{"formula": "D022 TaAl3", "sg": "I4/mmm", "case": "Zn substituting for Al (site 1 of 2), 3.7% Zn", "xc": "DFT-PBEsol", "N(E) within ~0.4 eV of EF [states/eV per atom]": 0.194}
{"formula": "rhombohedral CdGe2Li2Si", "sg": "R3m", "xc": "TPSS", "N(E) within ~0.4 eV of EF [states/eV per atom]": 0.223}
{"formula": "IrPd2NiGe2", "sg": "P21/m", "case": "neutral Ni-on-Ge antisite (next to 3 Ir, 1 Ni and 5 Pd), 24-atom cell", "xc": "DFT-PBE", "N(E) within ~0.4 eV of EF [states/eV per atom]": 0.609, "spin polarization near EF [%]": -2.86, "M_tot per cell [Bohr magnetons]": 0.962, "largest on-site spin moment [Bohr magnetons]": 0.465}
{"formula": "tetragonal NbO6Sr2Ti", "sg": "I4/m", "case": "Na atom occupying a Sr lattice site (NaSr), 1 in 6", "xc": "vdW-DF2", "N(E) within ~0.4 eV of EF [states/eV per atom]": 0.181}